Simulation summary

At the r²SCAN on r²SCAN+rVV10 geometries level, an N atom (bonded to H and 2 Si) of intact adsorbed SiMe3(NHSiMe3) on O-precovered Ru(0001) (0.25 ML, hcp sites, 2×2) (at a coverage of 0.99/nm²) shows a Bader atomic charge q(N) in the electronic ground state of -1.96 e, a Bader atomic charge q(N) in the core-hole final state, hole charge counted of -1.56 e and an increase in the adsorbate's Bader electron population with the core hole (an overestimate of the charge transfer) of 0.33.
According to HSE06 on r²SCAN geometries, an O atom (bonded to 2 In and 2 Zn at 1.97 to 2.22 Å) in amorphous indium gallium zinc oxide with an atomic ratio of In:Ga:Zn = 1:1:2 (no defects, quench #3) (remark: such values missed their lab check; a learned potential made the glass) has a ¹⁷O C_Q of 2.14 MHz.
According to r²SCAN + Boltzmann transport, Li2PdGa (space group F-43m) (remark: this method missed its lab check) has an electron mean free path at 295 K, ρλ/ρ_ph of 9.54 nm and a λ_e (current-weighted, T = 295 K) of 10.1 nm.
According to HSE06-D3(BJ)//r²SCAN+rVV10, the etch step (*Si)2SiCl2 + Cl2(g) → (*Si)SiCl3 + *SiCl (Cl2 breaking the Si-Si back bond; once the site has reacted with 1 Cl2) on (2×1) Si(100) with Cl on every dimer atom, one each (1.18 nm² surface cell) (remark: not checked against measurements; includes the strain of a crowded layer) has an E_ads before reaction (negative = bound) of -0.21 eV and a reaction energy from the separated reactants to the product of -2.64 eV.
At the r²SCAN-D4//ωB97X-D3(BJ) level, the gas-phase dissociative electron attachment e⁻ + Si(iBu)F3 → SiF3⁻ + iBu (remark: not checked against measurements) shows a 0 K thermochemical limit for the reaction of 1.73 eV.
According to DD-r²SCAN, a Mg dopant on a Hf site (MgHf) in baddeleyite-type hafnium oxide (net magnetization 1 μB (q = -1), 0 μB (q = -2)) (remark: one charge is never the lowest (negative U); the host also self-traps holes; from an extrapolated curve; such barriers missed their lab check, and real ones can be far lower) has a classical hole-capture energy barrier from the crossing of the configuration-coordinate curves, initial charge -2 of 0.01 eV and a hole capture barrier from Marcus theory (initial charge state -2) of 0.00 eV.
At the scalar-relativistic ωB97M-V level, the Rb–Ag pair (neutral atoms, isolated) (b = 0 trajectory on the lowest electronic state found, as a function of relative translational energy) (remark: not checked against measurements) shows a distance of closest approach at 1 eV of 2.154 Å, a distance of closest approach at 3 eV of 1.979 Å, a distance of closest approach at 10 eV of 1.710 Å, a distance of closest approach at 30 eV of 1.442 Å, a distance of closest approach at 100 eV of 1.153 Å and a distance of closest approach at 300 eV of 0.915 Å.
At the optB88-vdW//rev-vdW-DF2 level, the surface reaction SiIOC(CH3)(CHC(CH3)(O))(ads) → SiOC(CH3)(CHC(CH3)(O))(ads) + I(ads) on IrSi(011) with Si termination (b < a < c setting) (remark: the same calculation in rev-vdW-DF2 missed its lab check) shows a barrier height from the adsorbed reactant to the transition state of 0.62 eV.
According to ωB97X-D3(BJ), the gas-phase ligand exchange InF3 + AlH3 → InHF2 + AlH2F has a length of the reacting In–F bond in the first reactant of 1.92 Å, an In–F Mayer bond order in the first reactant (reacting bond) of 0.91, a net charge on the In atom in reactant 1 by Hirshfeld partitioning of 0.99 e, an Al–H bond length (reacting bond, second reactant) of 1.59 Å, a MBO of the reacting Al–H bond in reactant 2 of 0.95 and a Hirshfeld charge on Al in the second reactant of 0.49 e.
According to r²SCAN+rVV10//rev-vdW-DF2, the elementary step CH3C(CH)CH2* + * → CH3C(CH)CH* + H* on W(110) (remark: the same calculation in rev-vdW-DF2 missed its lab check) has a barrier height from the adsorbed reactant to the transition state of 0.32 eV.
At the PBEsol + Boltzmann transport with a constant mean free path level, CaPdCd2 (space group Pnma) (r2SCAN structure, axes c < a < b) (remark: not checked against measurements) shows a three-axis-averaged transverse orbital Δρ/ρ(0) at Bℓ = 100 T nm (ℓ the mean free path) of 4.6 %, a three-axis-averaged transverse orbital Δρ/ρ(0) at Bℓ = 1000 T nm (ℓ the mean free path) of 87 %, a three-axis-averaged longitudinal orbital magnetoresistance at Bλ = 100 T·nm of 2.1 % and a three-axis-averaged longitudinal orbital magnetoresistance at Bλ = 1000 T·nm of 36 %.
According to r²SCAN ΔSCF on r²SCAN+rVV10 geometries, a surface Ru atom (bonded to 6 Al and 4 Ru, and to 3 C and Ru of the adsorbate; 0.4 Å above the adsorbate-free surface's top heavy atom) beside reacted (benzene)(1,3-cyclohexadiene)ruthenium (split into C12H13Ru (on Al and Ru) and H (on Ru)) on bare RuAl(110) surface (at a coverage of 1.00/nm²) (remark: its lab check passed, but had no case like this; its calibration, in a metal, may not carry over; other products may be lower) has a Ru 3d5/2 binding energy (referenced to the Fermi level, calibrated to one measured line) of 279.34 eV.
According to RPBE//rev-vdW-DF2, the reaction TiHN* → TiH* + N* on N/Ti-terminated TiN(100) (remark: the saddle has no imaginary mode on a rigid slab) has a barrier height from the adsorbed reactant to the transition state of 3.33 eV.
At the HSE06 ΔSCF level, an O atom (bonded to 2 Al at 1.76 to 1.89 Å and 1 Ga at 2.05 Å; 1.0 Å into the amorphous Al2O3 from the interface) in a stack of Al2O3/In0.5Ga0.5As(110) stack (remark: atoms' shifts narrowly missed their lab check; one small model of the interface; the alloy is an ordered stand-in) shows an O 1s BE shift (reference: mean peak position inside the amorphous Al2O3 film) of -1.40 eV.
According to r²SCAN+rVV10, initially bare a-InGaZnO4 with 12.0 HCl adsorbed per nm² (1.16 nm² surface cell) (remark: a rebuilt layer, which a real surface needn't reach; one patch of a glass that a learned potential made) has a mean Bader charge before the modification, lifted surface In bonded to 5 Cl of the added atoms of 1.84 e and a mean Bader charge on the modified surface, lifted In bonded to 5 added Cl of 1.70 e.
At the PBEsol level, polar orthorhombic (Pca21) ZrO2 with N on 3.12% of the anion sites and H on 3.12% of the anion sites (stress-free, Zr32O60N2H2 cell) (remark: not checked against measurements) shows an isotropic aggregate bulk modulus, (K_V + K_R)/2 of 210 GPa and a shear modulus G (VRH) of 100 GPa.